DFT results

[r2SCAN] trigonal Nb₄MoCN₄ (P3m1), neutral C vacancy (VC), 40-atom host supercell, chemical potentials taken from the elemental phases: defect formation enthalpy ΔHf = 3.0 eV
[PBEsol] CaMnIn5 (P4/mmm), neutral In vacancy (11-fold site), 28-atom cell, from the pure elements: defect formation enthalpy ΔHf = 1.5 eV
[HSE06] triclinic SrBiBS₄ (P1̄), neutral Sr vacancy (VSr), 28-atom host supercell, chemical potentials taken from the elemental phases (remark: doubtful: it includes the strain energy of another functional's geometry): defect formation enthalpy ΔHf = 6.1 eV
[MACE-MPA-0 (machine-learned potential)] IrZnGa4 (I4/mcm), neutral Zn vacancy, 24-atom cell, from the pure elements: defect formation enthalpy ΔHf = 0.8 eV